Computed values

formula & case & theory & remark & transition level above valence band of Al0.25Ga0.75As (-2/-3) [eV] & transition level below conduction band of Al0.25Ga0.75As (-2/-3) [eV] \\
\hline
an As vacancy near the interface of pseudomorphic Al0.25Ga0.75As on GaAs(001) & 6.4 Å into the GaAs from interface 1, at a site bonded to 4 Ga & DFT-HSE06 & one site in one model; a metastable level; the defect moves or rebonds away from this site; not converged with the cell's size; this method missed its lab check & 0.86 & 0.71 \\